First-principles data

compound	symmetry	theory	remark	result	experimental value
monoclinic Li₆AlN₃	C2/m, No. 12	PBE	-	formation energy -0.55 eV/atom	-
Ba2PbTiO6	Amm2	HSE06	-	computed direct band gap 2.58 eV; ρ 7.19 g cm⁻³; E_hull (compound itself excluded from the hull) 14 meV per atom	-
rhombohedral Gd₃Al₂CN₃	R3m, No. 160	r2SCAN	-	net spin moment 0.00 μ_B/atom	-
LuBiO3	Pna21	r2SCAN	-	formation energy -2.54 eV/atom	-
hexagonal SrO (strontium oxide)	P6₃/mmc, No. 194	HSE06	-	formation energy -2.71 eV/atom	SrO (NaCl type, Fm-3m): formation enthalpy = -592 kJ/mol (298 K)
hexagonal Rb₂DyCuSe₃	P6₃/mmc, No. 194	HSE06	4f levels left out	computed direct band gap 1.79 eV	-
FeF3	P63/mcm	r2SCAN+U	-	ρ 3.32 g cm⁻³; E_hull (compound itself excluded from the hull) 254 meV per atom	FeF3 (hexagonal): density = 3.52 g/cm³
rhombohedral AgCl₃	R3̄c, No. 167	PBE	-	ρ 3.42 g cm⁻³; E_hull (compound itself excluded from the hull) 123 meV per atom; cohesive energy per atom 1.87 eV/atom; DOS at EF 0.59 per eV per atom	-